Computed values

formula	functional	remark	reaction energy E$_{rxn}$, non-interacting separate adsorbates [eV]
carbon-depositing step CH$_{2}$C(C)O* → CH$_{2}$CO* + C* on the (10$\bar{1}$5) face of ruthenium	rev-vdW-DF2	not checked against measurements	0.56